Computed values

cubic ruthenium monoaluminide (RuAl) (space group Pm3̄m), freestanding 1.12 nm (111) film, 13 atomic layers, symmetric Al termination by r2SCAN meta-GGA (remark: this method missed its lab check on elements' work functions) -> electron work function 4.59 eV